Formula	Space group	System	Method	Remark	Result	expt.
AuCuSb	Pmm2	(010) surface, 14.7 Å film	PBEsol	-	⟨d<sub>NN</sub>⟩ 2.641 Å; slab thickness between the outermost nuclei 12.67 Å; minimum atomic pair distance r<sub>min</sub> 2.571 Å	-
AuAl	-	(001) slab, ~12 Å thick	WC	-	DOS near E<sub>F</sub> (about ±0.2 eV) 0.331 states/eV per atom	-
Nb<sub>3</sub>S<sub>4</sub>	P6<sub>3</sub>/m, hexagonal	neutral vacancy on the S sublattice (6-fold site), 28-atom supercell	LDA	doubtful	DOS near E<sub>F</sub> (about ±0.4 eV) 0.422 states/eV per atom	-
θ-Al<sub>2</sub>O<sub>3</sub>	C2/m, monoclinic	(001) slab, 16.5 Å thick layer	rigid-ion Morse (force field)	-	surface formation energy 2.5 J m⁻²	Al2O3 (phase not stated): mean surface energy 0.905 J/m² (face)
TlAlBr<sub>4</sub>	C2/m, monoclinic	nanosheet, 1-layer	vdW-DF-cx	-	ionization potential 6.3 eV	-
In2PAs	R3m	neutral P vacancy, 28-atom cell	PBE	-	average outward movement of the atoms coordinating the defect site -0.188 Å; max. displacement of host atoms 0.700 Å	-
monoclinic NaOH	P2<sub>1</sub>/m, monoclinic	(010) slab, 8.4 Å thick layer	HSE06@PBE	-	calculated VBM–CBM gap 4.3 eV	-
wurtzite InP	P63mc	(11-20) surface, 6.2 Å film	r2SCAN	-	ionization potential 5.7 eV	InP (F-43m): ionisation energy 5.7 eV (sum of gap and electron affinity)
MnCoSb<sub>6</sub>	C2/m, monoclinic	neutral vacancy on the Mn sublattice, 32 atoms per supercell, pure elements as reference	r2SCAN	doubtful: it includes the strain energy of another functional's geometry	E<sub>form</sub> 1.2 eV	-
fluorite-type NiSi<sub>2</sub>	-	(111) slab, 15.6 Å thick layer	PBE	-	DOS near E<sub>F</sub> (about ±0.2 eV) 0.320 states/eV per atom	-
CoAg	P-6m2, hexagonal	(11-20) slab, 8.0 Å thick layer	LDA	-	electron work function 4.3 eV	-
TiTaAl<sub>4</sub>	Amm2, orthorhombic	(010) slab, 5.9 Å thick layer	PBE	doubtful: it includes the strain energy of another functional's geometry	surface formation energy 1.9 J m⁻²	-